DFT results

| formula | space group | case | method | remark | result |
|---|---|---|---|---|---|
| AlNiPtLa | R3m | - | PBEsol | - | density of states N(E) averaged over approximately E_F ± 0.2 eV 0.579 states/eV per atom; average Fermi velocity 4.593 10⁵ m/s; G_VRH 34.83 GPa; VRH Young's modulus 93.36 GPa; c11 168.9 GPa; c12 68.21 GPa |
| MoZrHf2N4 | Pmmm | - | HSE06 | - | density of states N(E) averaged over approximately E_F ± 0.2 eV 0.304 states/eV per atom |
| PdSrBaSi | R3m | - | r²SCAN+SOC | - | density of states N(E) averaged over approximately E_F ± 0.2 eV 0.613 states/eV per atom |
| IrSrAs | P6_3/mmc | - | LDA | - | density of states N(E) averaged over approximately E_F ± 0.2 eV 0.769 states/eV per atom |
| Zn4Ti3Hf | I4/mmm | - | r²SCAN | - | density of states N(E) averaged over approximately E_F ± 0.2 eV 0.889 states/eV per atom |
| PtTa3N | Pm-3m | on the lattice of V3PtN | LDA | - | density of states N(E) averaged over approximately E_F ± 0.2 eV 0.592 states/eV per atom |
| LaNi4Al | Cmmm | - | r²SCAN | - | density of states N(E) averaged over approximately E_F ± 0.2 eV 0.457 states/eV per atom; isotropically averaged Drude plasma energy 3.293 eV; directionally averaged resistivity–mean free path product 19.84 10⁻¹⁶ Ω m² |
| GaCoZnSc | F-43m | - | HSE06 | - | density of states N(E) averaged over approximately E_F ± 0.2 eV 0.566 states/eV per atom; average Fermi velocity 4.488 10⁵ m/s; G_VRH 25.06 GPa; VRH Young's modulus 70.38 GPa; c11 129.9 GPa; c12 119.0 GPa |
| Cu2Pt3W | P4/mmm | - | r²SCAN+SOC | - | density of states N(E) averaged over approximately E_F ± 0.2 eV 0.572 states/eV per atom |
| MoTiS3Te | P3m1 | at 4 GPa | r²SCAN+D3(BJ) | - | density of states N(E) averaged over approximately E_F ± 0.2 eV 0.380 states/eV per atom; spin polarization P close to the Fermi level 56.76 %; highest spin magnetic moment among all atomic sites 0.492 Bohr magnetons |
| Zr3Se5Te | P3m1 | - | BEEF-vdW | - | density of states N(E) averaged over approximately E_F ± 0.2 eV 0.196 states/eV per atom |
| SbGa3N2As2 | P3m1 | - | PBEsol | - | density of states N(E) averaged over approximately E_F ± 0.2 eV 0.222 states/eV per atom |
| FeZn5V2 | C222 | - | LDA | - | density of states N(E) averaged over approximately E_F ± 0.2 eV 0.792 states/eV per atom; highest spin magnetic moment among all atomic sites 0.000 Bohr magnetons |
| molybdenum phosphide (MoP) | Cmcm | - | OFR2 | - | density of states N(E) averaged over approximately E_F ± 0.2 eV 0.593 states/eV per atom; average Fermi velocity 5.029 10⁵ m/s |
| Zr3Nb | Pmm2 | on the lattice of HfZr3 | r²SCAN | doubtful: this method may have relaxed the cell to another structure than the given one | density of states N(E) averaged over approximately E_F ± 0.2 eV 1.371 states/eV per atom; average Fermi velocity 2.730 10⁵ m/s; isotropically averaged Drude plasma energy 4.006 eV; directionally averaged resistivity–mean free path product 10.82 10⁻¹⁶ Ω m² |
| Al2FeMn | P4/mmm | -1% biaxial strain in the (100) plane | r²SCAN-L | - | density of states N(E) averaged over approximately E_F ± 0.2 eV 0.657 states/eV per atom; average Fermi velocity 2.844 10⁵ m/s; spin polarization P close to the Fermi level -60.29 %; highest spin magnetic moment among all atomic sites 2.318 Bohr magnetons |
| Cu2AgPd3 | P-3m1 | +1.2% shear strain between [11-20] and [0001] | HSE06 | - | density of states N(E) averaged over approximately E_F ± 0.2 eV 0.318 states/eV per atom; strain energy per atom 0.272 meV/atom; shear stress 0.521 GPa |
| HfNb2 | Cmcm | - | PBEsol | - | density of states N(E) averaged over approximately E_F ± 0.2 eV 1.345 states/eV per atom |
| InB3As4 | R3m | at 10 GPa | LDA | - | density of states N(E) averaged over approximately E_F ± 0.2 eV 0.194 states/eV per atom |
| TiTaSi2 | Amm2 | - | HSE06 | - | density of states N(E) averaged over approximately E_F ± 0.2 eV 0.415 states/eV per atom; average Fermi velocity 5.060 10⁵ m/s; G_VRH 103.4 GPa; VRH Young's modulus 262.7 GPa; VRH Poisson's ratio 0.270; polycrystalline longitudinal sound velocity 6.406 km/s |
| PdCu4Sn | F-43m | - | r²SCAN | - | density of states N(E) averaged over approximately E_F ± 0.2 eV 0.474 states/eV per atom; isotropically averaged Drude plasma energy 6.080 eV; directionally averaged resistivity–mean free path product 9.151 10⁻¹⁶ Ω m² |
| SrCaMg4Si2Sn2 | Amm2 | on the lattice of SrCaMg4Ga2Sn2 | PBEsol | - | density of states N(E) averaged over approximately E_F ± 0.2 eV 0.406 states/eV per atom |
| Au2In3Sn | R3m | - | rev-vdW-DF2 | - | density of states N(E) averaged over approximately E_F ± 0.2 eV 0.361 states/eV per atom |
| PtTa | Amm2 | - | r²SCAN+rVV10 | - | density of states N(E) averaged over approximately E_F ± 0.2 eV 0.739 states/eV per atom |